Computed values

TPSS gives SnSi8C (space group Cm) a density of states N(E) averaged over approximately E_F ± 0.4 eV of 0.128 states/eV per atom.
GAM predicts that tetragonal Ru5 V4 Zr1 (110) (space group P4/mmm, no. 123) (8.4 Å thick film) has an electron work function of 4.32 eV.
OFR2 gives monoclinic Co2 Cu1 O4 Pt1 (space group P2/m, no. 10) a density of states N(E) averaged over approximately E_F ± 0.4 eV of 0.325 states/eV per atom.
DFT-HSE06 predicts that tetragonal La1 O1 P1 Zn1 (100) (space group P4/nmm, no. 129) (6.0 Å thick film) has an ionisation energy of 4.07 eV.
DFT-HSE06 gives a neutral B interstitial in TiIr2Ga (space group I4/mmm) (32-atom cell, from the pure elements) (remark: doubtful: it includes the strain energy of another functional's geometry) an E_form of 1.78 eV.
DFT-r2SCAN gives monoclinic Be1 Cs2 O2 (010) (space group C2/m, no. 12) (8.8 Å thick film) an ionisation energy of 3.13 eV.
DFT-HSE06 predicts that the neutral magnesium vacancy in monoclinic Cd1 Mg1 O4 Zn2 (space group P2/m, no. 10) (32-atom simulation cell, with respect to the elemental phases) (remark: doubtful: it includes the strain energy of another functional's geometry) has an E_form of 7.98 eV.
DFT-r2SCAN gives monoclinic Cu1 Ir1 S2 (space group P2_1/m, no. 11) a cell volume per atom of 18.4 Å³/atom.